DFT-LDA gives a two-dimensional crystal of Bi1 Sb2 Sc1 Se6 (space group Cm) (1 layer) a computed direct gap Eg,dir of 1.335 eV.